Simulation summary

| Crystal | System | Method | Remark | Nearest-neighbor distance from the molecule's C to surface Ru [Å] | Nearest-neighbor distance from the molecule's Hf to surface Ru [Å] | Hf height of the precursor above the pristine layer's top heavy atom [Å] | Total Bader charge of the adsorbed molecule [e] |
|---|---|---|---|---|---|---|---|
| Ru(0001) (clean surface) | bis(cyclopentadienyl)dimethylhafnium adsorbed on a full inhibitor layer of (dimethylamino)trimethylsilane (bound by SiMe3(NMe2) → SiC5H14N* + ½ H2; 1.9 per nm²), less one molecule per cell,, 1.57 nm² of surface per supercell | r2SCAN+rVV10 | the inhibitors move aside, over an unknown barrier | 2.14 | 2.64 | -2.2 | -0.33 |